Calculated properties

Task: estimate the DFT (PBEsol) result for RbLi2Sb (R3m).
Answer: volume 31.6 Å³ per atom

Q: What does rVV10 give for HfSn3S3Se5 (P3m1)?
A: The volume is 25.5 Å³ per atom.

Q: What does r2SCAN+D3(BJ)-ATM give for Ti3ZnC (P63/mmc)?
A: The volume is 13.8 Å³ per atom.

Q: What does SCAN+rVV10 give for ScInSb2Te6 (R3m)?
A: The volume is 31.8 Å³ per atom.

Task: estimate the TM result for ordered Al0.75In0.25Se (Pm-3m) ([110] axis strained uniaxially by +1.6%).
Answer: volume 21.0 Å³ per atom

Task: estimate the DFT (PBEsol) result for GaAl3N3As (Pm) (+1.6% uniaxial strain along [100]).
Answer: volume 13.3 Å³ per atom

Task: estimate the DFT-LDA result for CaPtSi (P4/nmm).
Answer: volume 19.4 Å³ per atom

Task: estimate the r2SCAN+D4 result for CuPS3 (P42/mnm) (under an applied pressure of 2 GPa).
Answer: volume 19.3 Å³ per atom

Q: What does DFT-LDA give for Y2Ti2GeSi (P4mm)?
A: The volume is 19.6 Å³ per atom.

Q: What does vdW-DF3-opt2 give for PbCd3Se4 (Cm)?
A: The volume is 29.2 Å³ per atom.

Task: estimate the PET-OMAD-S (machine-learned potential) result for SrSbNO2 (Ima2).
Answer: volume 13.2 Å³ per atom

Task: estimate the DFT (r2SCAN) result for NbW4VC6 (P-6m2).
Answer: volume 10.4 Å³ per atom